Calculated properties

Calculations on vacancy-mediated Hf diffusion in purple plague (AuAl2) (Fm-3m) (on Al's site, paired with a vacancy of Al) with DFT (r2SCAN) (remark: not checked against measurements) yield an impurity–vacancy binding energy (positive if attractive) of 0.11 eV.
With LAK ΔSCF on r2SCAN geometries, we obtain for an O atom (of a hydroxyl; neighbours Zn at 2.01 Å (which has 4 O), Zn at 2.01 Å (5 O), Zn at 2.04 Å (4 O); H at 0.971 Å; 0.97 Å from the defect) at interstitial H (charge +1; as a hydroxyl; nearest metals Zn at 2.2 Å, Zn at 2.3 Å, Zn at 2.5 Å, Zn at 2.7 Å and Zn at 2.7 Å) in amorphous In-Zn-O with In:Zn = 1:3 (remark: a learned potential made the glass; without the cell's charged background, about 0.2 eV higher per unit of positive charge) an O 1s core-level binding energy shift relative to the O average in the defect-free film of 1.85 eV.
Calculations on Ba substituting for Pb at the head-to-tail 90° (101) domain wall in tetragonal PbTiO3 (charge 0, defect at (0, 0, 0) of the non-polar parent's cell, one defect per 89 Å² of wall) with r2SCAN+rVV10 (remark: not checked against measurements) yield an energy of attraction between the defect and the domain wall (negative if they repel) of 0.081 eV and a magnitude of the defect energy difference between the two domains of 0.000 eV.
With HSE06 on r2SCAN geometries, we obtain for an O atom (bonded to 1 In, 1 Ga and 1 Zn; 2.90 Å from the defect) at an O vacancy holding one H (charge -1; as H on metal; the missing O was bonded to 2 In and 1 Ga; nearest metals Ga at 1.6 Å, In at 1.7 Å, In at 2.4 Å, Zn at 3.3 Å and Zn at 3.7 Å) in amorphous oxide with a metal composition of In:Ga:Zn = 5:1:6 (remark: such values missed their lab check; a learned potential made the glass; it may ionize in a larger cell; metals trap two of the electrons, and in HSE06 such forms are almost never as stable as charge +1) a C_Q(¹⁷O) of 4.93 MHz.
With CCSD(T)//ωB97X-D3(BJ), we obtain for the gas-phase ion-pair formation e⁻ + NbCl5(PH3) → NbCl4(PH3)⁺ + Cl⁻ + e⁻ (remark: not checked against measurements) a thermochemical threshold Eth(0 K) of 6.81 eV.
Calculations on the gas-phase oxidative addition MoHCp(CO)2 + HI → MoH2CpI(CO)2 with r2SCAN-D4//ωB97X-D3(BJ) (remark: the same calculation in ωB97M-V missed its lab check on transition metals' reaction enthalpies) yield a ΔH of reaction at 298 K of -159.3 kJ mol⁻¹.
Calculations on a Cl atom (bonded to Ta; Cl-Ta 2.32 Å) of intact adsorbed TaCl5 on HfO2(-111) (monoclinic, clean surface) (coverage 0.76 per nm²) with HSE06 ΔSCF on r2SCAN+rVV10 geometries (remark: not checked against measurements) yield a Cl 2p3/2 chemical shift referenced to gas-phase TaCl5, mean of 5 Cl bonded to Ta of -2.15 eV.
Calculations on one bromine atom introduced into the amorphous Ta2N structure (in one cell, at the highest saddle of the easiest endless path, with nearby atoms Ta 2.47, Ta 2.51, Ta 2.52, Ta 2.56, Ta 2.58, Ta 2.76 Å away) with DFT (r2SCAN) (remark: a learned potential made the glass; no mode is imaginary here, as the unstable one also moves the host) yield a lowest of the three normal-mode frequencies of bromine in a rigid host of 148 cm-1, a Br vibrational frequency (host atoms fixed, middle of three modes) of 240 cm-1 and a ν_max of the three Br modes (host fixed) of 256 cm-1.
Calculations on the gas-phase electron-impact dissociative ionization e + Cr(C2H4)(CO)5 → Cr(CO)5⁺ + C2H4 + 2e with B2GP-PLYP-D3(BJ)//ωB97X-D3(BJ) (remark: not checked against measurements; the double hybrid and the other functionals disagree; a ground state's spin is unsure) yield a thermochemical threshold Eth(0 K) of 10.23 eV.
With r2SCAN ΔSCF on r2SCAN+rVV10 geometries, we obtain for a surface Zr atom (bonded to 7 O, and to F of the adsorbate; 1.2 Å below the adsorbate-free surface's top heavy atom) beside intact adsorbed hexafluorobutadiene on hydroxylated (-111) surface of monoclinic ZrO2 with 4.5 bridging OH groups per nm² (coverage 0.75 per nm²) (remark: its lab check passed, but had no case like this; its calibration, in a metal, may not carry over; less sure for a transition metal in a compound) a Zr 3d5/2 core ionization energy (relative to the vacuum level of the surface with no adsorbate, calibrated using one experimental peak) of 186.69 eV.
Calculations on vacant O site in amorphous In–Ga–Zn oxide (In:Ga:Zn = 2:1:3) (mean over sites) with HSE06 (relaxed in HSE06) + transition-state theory with r2SCAN prefactors (remark: a learned potential made the glass; not checked against measurements; leaves out hops that are too fast for the theory, which lowers the mean) yield a base-10 logarithm of the transition-state-theory rate (per second) for the lowest-barrier vacancy hop, q = +2, 400 °C of 8.1.
Calculations on B trapped at a vacancy of Nb in NbC (Fm-3m) (B next to 3 C, including the vacancy's formation, B taken from B2H6 with release of H2, removed Nb referred to the pure element) with r2SCAN+rVV10 on rescaled r2SCAN geometries (remark: not checked against measurements; the defect's cell may have distorted, which slightly raises its energy) yield a solution energy without ZPE correction of 4.70 eV and a solution energy including r2SCAN zero-point energy of 4.37 eV.
With hybrid DFT (HSE06), we obtain for interstitial Mo in wurtzite GaN (P63mc) (charge +3, spin 3/2, about Cs symmetry, nucleus: N with 4 Ga at 2.02 to 2.07 Å and 1 Mo at 2.19 Å, 2.19 Å from the atom with the most spin, mean of 2 alike) a local p-channel spin population (PAW-sphere projection) of 0.054 electrons.
Calculations on the ligand transfer F* + SiHCl(CH3)2 → Cl* + SiHF(CH3)2, which hands Cl to a top Ga atom (originally bonded to 6 F) on hexacoordinate site on the (01-12) face of GaF3 (2.01 nm² cell) with rev-vdW-DF2//r2SCAN+rVV10 (remark: not checked against measurements) yield an energy of the deepest minimum found relative to the separated reactants of -1.78 eV and a ΔE_rxn from the most strongly bound state found to the separated products of 1.19 eV.
Calculations on vacancy-mediated Sn diffusion in tantalum nitride (TaN) (P-62m) (on Ta's site, paired with a vacancy of Ta, rich limits set by the pure elements or spontaneous vacancies, ignoring other compounds) with DFT (r2SCAN) (remark: this method missed its lab check; may not be converged with the cell's size; diffusion in real samples may be far faster) yield a Q with thermal equilibrium vacancies (Ta-rich limit) of 7.64 eV and a Q with thermal equilibrium vacancies (N-rich limit) of 4.94 eV.
Calculations on the reaction BCl* → B* + Cl* (decomposition of an adsorbed fragment; the group's Cl moves to a surface Si atom that is two bonds from its site) bridging the two atoms of one dimer (Si and Si) on otherwise bare Si0.5Ge0.5(001)-2×1 surface, biaxially strained by −2.0% to match the in-plane lattice of Si (2.36 nm² cell) with transition-state theory on rev-vdW-DF2//r2SCAN+rVV10 (remark: r2SCAN+rVV10 missed its lab check on barriers; may be too high, as neighbouring dimers tilt alike at a saddle; one random arrangement of the alloy) yield a log10 of k in 1/s for the activated step at a temperature of 400 °C of 5.5, a log10 of k in 1/s for the activated step at a temperature of 600 °C of 7.1, a log10 of k in 1/s for the activated step at a temperature of 800 °C of 8.1 and a log10 of k in 1/s for the activated step at a temperature of 1000 °C of 8.8.
With r2SCAN on r2SCAN+rVV10 geometries, we obtain for free-standing α-Al2O3 in the corundum structure (R-3c, (0001) slab, thickness = 7 cation layers) (indexed on a 4.8 × 4.8 × 13.0 Å cell, 2×2 cell, bare, doped with 2 N for O and 1 O vacancy per 78 Å² cell, dopants in the outermost cation layer) (remark: not checked against measurements) a N solution energy E_sol (NH3 as source, H2O as by-product) of 4.216 eV per N and a Δ(E_vac,near − E_vac,far) on doping (faces near to and far from the dopants) of 0.60 eV.
With r2SCAN+rVV10, we obtain for the etch step *TiF2 + HF(g) → *TiF2-F + H (on 1 O) (HF splitting its H-F bond) on fluorinated anatase TiO2(101), with 5.2 terminal F and 5.2 bridging F per nm² (1.16 nm² cell) (remark: not checked against measurements) an energy change on adsorption of the intact reactant (negative if bound) of -0.26 eV and a product energy minus the sum of the isolated reactant energies of 0.40 eV.
With r2SCAN with HSE06 band edges, we obtain for Rh on Hf's site in HfZrO4 (P21) (an ordered alloy, in the growth that favours it most, with chemical potentials relative to the elements of -0.32 eV for Rh and -8.85 eV for Hf) (remark: not checked against measurements) a formation energy at the VBM for charge state +2 of -0.57 eV, a formation energy at the VBM for charge state +1 of 0.22 eV, a formation energy at the VBM for charge state 0 of 1.60 eV, a formation energy at the VBM for charge state -1 of 3.67 eV, a formation energy at the VBM for charge state -2 of 7.31 eV and a formation energy at the VBM for charge state -3 of 11.36 eV.
Calculations on the band of the antisymmetric Al-C stretch of CH3 bonded to Al (mixed with the skeletal bend at Al bonded to two C and two O; one mode per cell) at the reacting site after the step O-H* + AlMe3 → O-AlMe2* + CH4 on amorphous InGaZnO4 with a surface OH density of 6.9 nm⁻² (1.2 nm² cell) with DFT (PBEsol) (remark: not checked against measurements; one small patch, and a learned potential made the glass; the product may have lower forms) yield an IR band intensity per simulation cell (electric field along the surface normal) of 6.4 km/mol.
Calculations on W on Ti's site in tetragonal SrTiO3 (I4/mcm) (charge +1, spin 1/2, about C1 symmetry, nucleus: Ti with 6 O at 1.88 to 2.03 Å, 3.95 Å from the atom with the most spin) with hybrid DFT (HSE06) (remark: hardly checked against measurements for such a metal; much of the isotropic part may be the PAW potential's error; some of the distortion may be the host's own; the orbital term is left out, and may be large) yield a smallest-magnitude principal value of the ⁴⁷Ti hyperfine tensor of 2.09 MHz, an intermediate-magnitude principal value of the ⁴⁷Ti hyperfine tensor of 2.37 MHz, a principal value of A(⁴⁷Ti) with the largest magnitude of 5.32 MHz and a core contribution to A_iso(⁴⁷Ti) of 3.74 MHz.
Calculations on Sc- and W-codoped o-Hf0.5Zr0.5O2 (Pca2₁), Sc at 12.5% and W at 6.25% of the cation sublattice (stress-free, one quasi-random Hf13Zr13Sc4W2O64 cell, uniform polarization reversal through the tetragonal structure) with r2SCAN+rVV10 (remark: not checked against measurements; the tetragonal structure is distorted) yield a polarization switching barrier of 42.5 meV per formula unit, an end-point energy difference of the switching path (final minus initial) at fixed dopant arrangement of 2.2 meV per formula unit and a spontaneous polarization Ps (half the switched charge along c) of 51.0 μC cm⁻².
With B3LYP-D4/C-PCM, we obtain for the second transition state in the aqueous cleavage of the B-O bond of BF2-OSi(OH)3 (a cluster model of borosilicate glass) by H3PO4 with H3O⁺ (3 further explicit waters, etchant at 1 mol/L, its parts already together, associative path; at this point: H transfer) an interatomic distance r(B-O) for the bond to the departing group of 1.494 Å and an imaginary frequency (absolute value) of 596 cm-1.
Calculations on an O atom (neighbours Ga at 1.83 Å (which has 4 O), Ga at 1.94 Å (4 O), Ga at 2.09 Å (5 O); 3.92 Å from the defect) at an O vacancy (charge +1; the missing O was bonded to 4 Ga; nearest metals Ga at 1.8 Å, Ga at 2.0 Å, Ga at 2.2 Å, Ga at 2.4 Å and Ga at 3.0 Å) in amorphous Ga-Zn-O with Ga:Zn = 5:1 with HSE06 on r2SCAN geometries (remark: not checked against measurements; a learned potential made the glass; this form is never the stable one in HSE06) yield an A_iso(¹⁷O) of -119 MHz, a smallest-magnitude ¹⁷O A-tensor principal component of -108 MHz, an intermediate-magnitude principal component of the oxygen-17 hyperfine interaction of -109 MHz and a ¹⁷O hyperfine principal value (largest in magnitude) of -139 MHz.